Task: estimate the RPBE on r2SCAN geometries result for In substituting for W in amorphous WSi₂ (average over sites) (remark: not checked against measurements; a learned potential made the glass; sites were chosen for an easy hop of the host's atom).
Answer: migration barrier into a neighboring W vacancy 0.84 eV

Q: What does r2SCAN give for an O atom (bonded to 1 In and 2 Ga; 3.56 Å from the defect) at an O vacancy holding one H (charge +1; as H on metal; the missing O was bonded to 1 In and 2 Ga; nearest metals Ga at 1.8 Å, In at 2.2 Å, Ga at 2.5 Å, Ga at 3.4 Å and Ga at 3.8 Å) in amorphous In-Ga-Zn oxide (In:Ga:Zn = 2:3:1) (remark: not checked against measurements; a learned potential made the glass; without the cell's charged background, about 0.2 eV higher per unit of positive charge; with the core hole its sign may differ)?
A: The O 1s BE shift (initial state only) vs. mean O BE of the defect-free film is -0.39 eV and the ΔE_B(O 1s, initial state) with respect to the same site in the defect-free cell is -0.16 eV.

Task: estimate the rev-vdW-DF2 result for the band of the O-H stretch of weakly hydrogen-bonded OH bonded to Si (mixed with the O-H stretch of OH bonded to Si; the higher in wavenumber of 2 such; one mode per cell) at the reacting site after the step O-SiMe3* + AlMe3 → O-AlMe2* + SiMe4 (earlier: SiMe3(NMe2) binds at O-H and loses NMe2 as HNMe2) on Q³ α-cristobalite SiO₂(101) surface (4.9 SiOH nm⁻²) (1.6 nm² supercell) (remark: such values missed their lab check in r2SCAN+rVV10; the product may have lower forms).
Answer: band position (harmonic approximation) 3644 cm⁻¹

Q: What does r2SCAN give for polar orthorhombic (Pca21) ZrO₂ with Ti on 12.5% of the cation sites (ε = +2% (biaxial), (111) film, Zr₂₈Ti₄O₆₄ SQS supercell, uniform P reversal along the tetragonal-mediated path) (remark: not checked against measurements; the polar phase is strongly distorted)?
A: The energy barrier to polarisation reversal, ΔE_b is 28.5 meV per formula unit, the reaction energy of polarization switching, E_final − E_initial, without dopant rearrangement is 18.7 meV per formula unit and the P_s = ΔP/2 along the c axis is 34.3 μC/cm².

Q: What does HSE06 give for interstitial H near the interface of amorphous Al2O3 on ZnO(11-20) (1.8 Å into the amorphous Al2O3 from interface 1, bonded to 1 O at charge +1, bonded to 1 Al at charge -1, Fermi level at the VBM of ZnO, against H2 molecules) (remark: one site in one model; not converged with the cell's size; not checked against measurements)?
A: The ΔH_f (q = +1) is -3.14 eV.

Q: What does r2SCAN give for a defect pair of scandium at the zirconium position and nitrogen at the oxygen position in monoclinic ZrO₂ (charge +4, at a 3-fold site of O, C1 symmetry, local vibrational mode: the 2nd highest of 2) (remark: its lab check passed, but had no case like this; the structure may be metastable in r2SCAN)?
A: The harmonic wavenumber ν̃ is 877 cm⁻¹, the harmonic vibrational frequency (72-site supercell, single k-point) is 881 cm⁻¹, the harmonic wavenumber after ¹⁴N → ¹⁵N isotopic substitution at the defect N atom is 859 cm⁻¹ and the ω_harm (¹⁶O→¹⁸O, one O at 1.40 Å from defect N) is 869 cm⁻¹.

Task: estimate the r2SCAN result for Pd at the (20-21)[1-210] symmetric tilt grain boundary of hcp Ru (preferred segregation site, areal solute density 1/0.72 nm⁻²).
Answer: d_min(Pd-Ru) at the Pd solute 2.71 angstrom, net atomic charge of the Pd solute (Bader) -0.27 e and Voronoi polyhedral volume of the Pd solute atom 15.2 Å³

Q: What does LDA + Kubo-Greenwood on PBEsol geometries give for Ar randomly substituted for Ir in Ir (Fm-3m) (concentration of 2.9 per 100 host sites, no thermal vibrations, isotropic average)?
A: The residual (zero-temperature) resistivity is 15.5 uOhm cm and the residual resistivity per unit defect concentration is 5.4 μΩ cm per % of sites.

Task: estimate the r2SCAN result for diffusion of the pair of substitutional P and a vacancy on Si sites along the (211) twin boundary in C11b MoSi2 (remark: not checked against measurements).
Answer: energy of the defect at the boundary minus that of the same defect in bulk MoSi₂ -0.91 eV

Task: estimate the r2SCAN+rVV10 result for a free-standing (001) film of 6 cation layers cut from monoclinic (P21/c) Hf0.5Zr0.5O2 (Hf and Zr in alternate planes, 2×1 cell, bare, doped with 1 Ta for Hf and 1 N for O per 53 Å² cell, dopants in the outermost cation layer at the face with the lower vacuum level before doping) (remark: not checked against measurements).
Answer: closest Ta···N contact distance 2.01 angstrom and mean bond-vector change far from the dopant atoms 0.00 angstrom

Task: estimate the r2SCAN on HSE06 geometries result for S on O's site next to W on Hf's site in monoclinic HfO2 (P21/c) (charge -1, spin 3/2, on the O site with 3 Hf at a mean 2.08 Å, about C1 symmetry).
Answer: sum of Hf atomic spin populations 0.17 electrons, sum of O atomic spin populations 0.61 electrons, sum of S atomic spin populations 0.08 electrons and sum of W atomic spin populations 2.13 electrons

Task: estimate the r2SCAN on HSE06 geometries result for a substitutional technetium impurity in diamond (C) (charge 0, spin 1/2, about D2d symmetry, nucleus: C with 4 C at 1.52 to 1.54 Å, 5.06 Å from the atom with the most spin, mean of 4 alike) (remark: in a test radical the isotropic part was over 25% off the all-electron value).
Answer: isotropic ¹³C hyperfine coupling constant 2.35 MHz and ¹³C anisotropic hyperfine parameter b (A∥ = a + 2b) 0.26 MHz

Task: estimate the HSE06 result for ruthenium at the indium position in bixbyite In₂O₃ (charge +1, spin 1, on the In site with 6 O at a mean 2.18 Å, about Ci symmetry, nucleus: In with 6 O at 2.12 to 2.29 Å, 3.34 Å from the atom with the most spin, mean of 2 alike) (remark: the isotropic part lacks core polarization).
Answer: Fermi contact hyperfine parameter a of ¹¹⁵In 71.2 MHz and axial hyperfine parameter b for indium-115 (with A∥ = a + 2b) 3.08 MHz

Task: estimate the r2SCAN+rVV10 result for the band of the antisymmetric C-H stretch of CH3 bonded to O (6 modes per cell) at the reacting site after the step Si-H* + Hf(OMe)4 → Si-Hf(OMe)3* + MeOH on Si(100)-(2×1), with one H on each dimer atom (1.2 nm² cell) (remark: the product may have lower forms).
Answer: average length of the stretching bonds 1.095 angstrom and Cartesian force constant of the bonded pair projected onto the bond axis 29.1 eV/Å²

Task: estimate the HSE06 result for a defect pair of the oxygen vacancy and calcium at the gallium position in beta-Ga₂O₃ (charge +2, spin 1/2, on the Ga site with 4 O at a mean 1.84 Å and the O site with 3 Ga at a mean 1.91 Å, about C1 symmetry, nucleus: Ga with 6 O at 1.92 to 2.08 Å, 2.06 Å from the atom with the most spin) (remark: the isotropic part lacks core polarization).
Answer: gallium-69 hyperfine parameter along the principal axis of weakest coupling -47.5 MHz, ⁶⁹Ga A-tensor eigenvalue of intermediate magnitude -47.9 MHz and principal value of A(⁶⁹Ga) with the greatest magnitude -48.5 MHz

Q: What does rev-vdW-DF2 give for the splitting of surface-bound TaF₅ into adsorbed TaF₄ and one fluorine adatom on the aluminum-terminated (110) face of Al₃Ta precovered with 17.9 tantalum atoms per square nanometer (1.4 nm² surface supercell)?
A: The Ta–F distance in the transition state, breaking bond is 2.55 angstrom, the modulus of the imaginary harmonic frequency of the transition structure on a rigid slab is 103 cm⁻¹, the net atomic Bader charges summed over the adsorbate in the transition state is -2.13 e and the ZPVE correction to the forward barrier height is -0.01 eV.